Calculated properties

compound, symmetry, case, functional, remark, result
SrZrAg2Ga2, Imm2, -, DFT-PBE, without LO-TO splitting, highest-frequency Γ mode without LO–TO splitting 190 1/cm
SrCuZnGe2, I-4m2, "(100) face, 8.5 Å thin film", DFT-PBEsol, -, surface energy σ 1.03 J m-2
ordered Ta0.25Nb0.75, Fm-3m, "(110) face, 6.9 Å thin film", DFT (LDA), -, calculated energy band gap 0.00 eV
TaNb2CN2, P3m1, -, revPBE, -, average DOS within approximately ±0.4 eV of the Fermi level 0.396 states/eV per atom